Simulation summary

The (4 3 -3) facet of MoSi2 (C11b structure, unreconstructed, vicinal to (110)) was studied in PBEsol (remark: not checked against measurements), where its E_surf equals 2.63 J/m^2.